rev-vdW-DF2 run on CH3(ads) → CH2(ads) + H(ads) on Si-terminated Mo5Si3(110) (remark: the barrier may be too low, as DFT didn't follow the whole path) finished: carbon-hydrogen distance in the activated complex (bond being broken) = 1.88 Å, imaginary frequency of the transition state (magnitude, rigid slab) = 757 1/cm, net adsorbate charge at the transition state from Bader analysis = -0.71 e, zero-point energy correction to the forward activation energy = -0.13 eV
rev-vdW-DF2 run on the reaction CH3CH2CH* → CH3CH2C* + H* on Mo/Si-terminated tetragonal MoSi2(110) finished: carbon-hydrogen distance in the activated complex (bond being broken) = 1.59 Å, imaginary frequency of the transition state (magnitude, rigid slab) = 816 1/cm, net adsorbate charge at the transition state from Bader analysis = -1.54 e, zero-point energy correction to the forward activation energy = -0.11 eV
rev-vdW-DF2 run on HCHO* → HCO* + H* on Al/Cu-terminated θ-CuAl2(101) finished: carbon-hydrogen distance in the activated complex (bond being broken) = 1.73 Å, imaginary frequency of the transition state (magnitude, rigid slab) = 840 1/cm, net adsorbate charge at the transition state from Bader analysis = -1.52 e, zero-point energy correction to the forward activation energy = -0.17 eV
rev-vdW-DF2 run on hydrogen transfer from adsorbed Hf(CH3) to the Si-terminated HfSi(210) surface (b < c < a setting) to form adsorbed Hf(CH2) finished: carbon-hydrogen distance in the activated complex (bond being broken) = 1.75 Å, imaginary frequency of the transition state (magnitude, rigid slab) = 723 1/cm, net adsorbate charge at the transition state from Bader analysis = -0.13 e, zero-point energy correction to the forward activation energy = -0.16 eV
rev-vdW-DF2 run on reaction CH4* → CH3* + H* on Si-terminated PtSi(011) (axes b < a < c) precovered with 3.8 CH3 per nm², supercell area of 1.58 nm² finished: carbon-hydrogen distance in the activated complex (bond being broken) = 1.39 Å, imaginary frequency of the transition state (magnitude, rigid slab) = 1186 1/cm, net adsorbate charge at the transition state from Bader analysis = -0.22 e, zero-point energy correction to the forward activation energy = -0.12 eV
rev-vdW-DF2 run on the reaction CH2CHCHC* → CHCHCHC* + H* on Al/Ru-terminated RuAl(110) finished: carbon-hydrogen distance in the activated complex (bond being broken) = 1.52 Å, imaginary frequency of the transition state (magnitude, rigid slab) = 800 1/cm, net adsorbate charge at the transition state from Bader analysis = -1.20 e, zero-point energy correction to the forward activation energy = -0.15 eV
rev-vdW-DF2 run on CH3CHCH3(ads) → CH3CCH3(ads) + H(ads) on Al-terminated NiAl(100) finished: carbon-hydrogen distance in the activated complex (bond being broken) = 2.07 Å, imaginary frequency of the transition state (magnitude, rigid slab) = 550 1/cm, net adsorbate charge at the transition state from Bader analysis = -1.23 e, zero-point energy correction to the forward activation energy = -0.20 eV
rev-vdW-DF2 run on the reaction CH3CH2CH2C* → CH3CH2CHC* + H* on Co/Si-terminated CoSi2(110) finished: carbon-hydrogen distance in the activated complex (bond being broken) = 1.72 Å, imaginary frequency of the transition state (magnitude, rigid slab) = 737 1/cm, net adsorbate charge at the transition state from Bader analysis = -1.56 e, zero-point energy correction to the forward activation energy = -0.15 eV